TiNbW₂Al₁₂ [I4/mmm, no. 139], neutral Vac_Al (next to 8 Al, 1 Nb, 1 Ti and 2 W), 32-atom cell, from the pure elements by PBEsol -> energy of formation 1.89 eV
CuSe₂ [Pnnm, no. 58], neutral Se_Cu, 24-atom cell, Se-rich by PBE (remark: doubtful: it includes the strain energy of another functional's geometry) -> energy of formation 1.80 eV
Co₃NiSi₈ [Pmmm, no. 47], neutral Vac_Co (site 1 of 2), 24-atom cell, from the pure elements by PBEsol -> energy of formation 2.65 eV
CdAl2SnO6 [P-3m1], neutral O vacancy (next to 1 Al), 30-atom cell, from the pure elements by r²SCAN (remark: doubtful: it includes the strain energy of another functional's geometry) -> energy of formation 2.75 eV